Computed values

compound  space group  functional  volume [Å³ per atom]
ordered Mg0.75Zn0.25Se0.75Te0.25  Pm  PET-OMAD-S (machine-learned potential)  26.8
AgPd3  P6_3/mmc  MACE-MPA-0 (machine-learned potential)  16.1